When CdSnSSe (Amm2) (at 6 GPa) is calculated with vdW-DF, the calculated E_g is 0.00 eV.

When CsAg3S2 (C2/m) is calculated with PBEsol+D3(BJ), the calculated direct band gap is 0.488 eV.